Calculated properties

Calculations on Ba$_{2}$MgS$_{3}$ in Immm with SOGGA11 yield a lowest optical phonon at the zone centre (negative if imaginary) of -143.3 cm⁻¹. With DFT-PBEsol, we obtain for Nb4Rh4Bi3Sb in P-43m a lowest optical phonon at the zone centre (negative if imaginary) of 46.57 cm⁻¹.